Computed values

Zr4GaSi (I422) was studied in HSEsol+SOC, where its density of states within about 0.2 eV of the Fermi energy equals 0.586 states/eV per atom. Within HSE06, rock-salt ScSe (Fm-3m) is found to have a density of states within about 0.2 eV of the Fermi energy of 0.481 states/eV per atom and a mean Fermi velocity ⟨vF⟩ of 8.370 10⁵ m/s. VAl (P21/m) was studied in LDA, where its density of states within about 0.2 eV of the Fermi energy equals 0.709 states/eV per atom and its mean Fermi velocity ⟨vF⟩ equals 2.679 10⁵ m/s. Within N12, PdCu3 (I4/mmm) is found to have a density of states within about 0.2 eV of the Fermi energy of 0.306 states/eV per atom, a mean Fermi velocity ⟨vF⟩ of 8.456 10⁵ m/s, an intraband plasma frequency ωp (isotropic average) of 7.239 eV, a free-carrier plasma energy in the ab plane of 6.995 eV, a bare c-axis plasma frequency ωp,c of 7.703 eV and a directionally averaged resistivity–mean free path product of 8.805 10⁻¹⁶ Ω m². Within LDA, Hf2ZrSe2Te4 (P3m1) ([11-20] axis strained uniaxially by +1.6%) is found to have a density of states within about 0.2 eV of the Fermi energy of 0.286 states/eV per atom, a strain energy Es of 1.680 meV/atom and a σ_uniaxial (tensile > 0) of 1.203 GPa. Within HSE06, SrCu3Zn2 (P6/mmm) is found to have a density of states within about 0.2 eV of the Fermi energy of 0.280 states/eV per atom. CMo2 (P-3m1) was studied in PBEsol, where its density of states within about 0.2 eV of the Fermi energy equals 0.472 states/eV per atom and its mean Fermi velocity ⟨vF⟩ equals 6.393 10⁵ m/s. Within PBEsol, Rh2ZnAl (Fm-3m) is found to have a density of states within about 0.2 eV of the Fermi energy of 0.281 states/eV per atom and a mean Fermi velocity ⟨vF⟩ of 7.713 10⁵ m/s. CoIrGe2 (Pmn21) (+2% uniaxial deformation along [010], cell otherwise fixed) was studied in PBEsol, where its density of states within about 0.2 eV of the Fermi energy equals 0.777 states/eV per atom, its strain energy Es equals 5.480 meV/atom and its σ_uniaxial (tensile > 0) equals 6.040 GPa. Within LDA, MnSi2 (manganese disilicide) (Fm-3m) is found to have a density of states within about 0.2 eV of the Fermi energy of 1.106 states/eV per atom, a mean Fermi velocity ⟨vF⟩ of 3.275 10⁵ m/s, a spin polarization ratio near the Fermi energy of -17.47 % and a maximum spin magnetic moment on a single atom of 0.927 Bohr magnetons. ZrRhAu2 (P4/mmm) was studied in SCAN, where its density of states within about 0.2 eV of the Fermi energy equals 0.848 states/eV per atom and its mean Fermi velocity ⟨vF⟩ equals 2.883 10⁵ m/s. CdSb2 (I4122) was studied in vdW-DF-cx, where its density of states within about 0.2 eV of the Fermi energy equals 0.098 states/eV per atom. Within OFR2, TiNiCuIn (F-43m) is found to have a density of states within about 0.2 eV of the Fermi energy of 0.508 states/eV per atom and a mean Fermi velocity ⟨vF⟩ of 3.290 10⁵ m/s. Sc2ZnAl3 (Pmm2) was studied in GAM, where its density of states within about 0.2 eV of the Fermi energy equals 0.465 states/eV per atom. Within SCAN, BaAgBi (P-6m2) (at the lattice parameters of BaAgSb) is found to have a density of states within about 0.2 eV of the Fermi energy of 0.189 states/eV per atom and a mean Fermi velocity ⟨vF⟩ of 2.330 10⁵ m/s. Within r²SCAN, MgHf3O4 (Pm-3m) (at the lattice parameters of MgHf3N4) is found to have a density of states within about 0.2 eV of the Fermi energy of 0.524 states/eV per atom. Cu3AlNi2 (P3m1) was studied in PBEsol, where its density of states within about 0.2 eV of the Fermi energy equals 0.701 states/eV per atom, its spin polarization ratio near the Fermi energy equals -21.95 %, its Hill-averaged shear modulus GH equals 65.01 GPa, its E_Hill equals 172.8 GPa, its C11 equals 251.2 GPa and its C12 equals 135.2 GPa. NbPd2Sn (Fm-3m) was studied in vdW-DF3-opt2, where its density of states within about 0.2 eV of the Fermi energy equals 0.706 states/eV per atom and its mean Fermi velocity ⟨vF⟩ equals 3.814 10⁵ m/s. Within r²SCAN, WCo2B4 (Immm) is found to have a density of states within about 0.2 eV of the Fermi energy of 0.226 states/eV per atom. Within LDA, WMoRu4Ag2 (Amm2) is found to have a density of states within about 0.2 eV of the Fermi energy of 1.006 states/eV per atom. MgScCu4 (F-43m) ([111] axis strained uniaxially by +1%) was studied in LAK, where its density of states within about 0.2 eV of the Fermi energy equals 0.482 states/eV per atom. WV2Si6 (C222) was studied in SCAN, where its density of states within about 0.2 eV of the Fermi energy equals 0.431 states/eV per atom. Within r²SCAN, Sc3Se2S (Immm) is found to have a density of states within about 0.2 eV of the Fermi energy of 0.511 states/eV per atom. Within r2SCAN+D3(BJ), SrLaSi4 (I-4m2) is found to have a density of states within about 0.2 eV of the Fermi energy of 0.293 states/eV per atom.